Computed values

Crystal, Case, Method, Remark, Quadrupole coupling C_Q of ¹⁷O [MHz]
a-InGaZnO₄ at a low density of 5.53 g/cm³, "O atom (bonded to 1 In, 1 Ga and 2 Zn; 2.84 Å from the defect) at interstitial H (charge +1; as a hydroxyl; nearest metals Zn at 2.4 Å, Ga at 2.5 Å, Ga at 2.5 Å, In at 2.6 Å and In at 3.0 Å)", LAK on r2SCAN geometries, such values missed their lab check; a learned potential made the glass, 1.81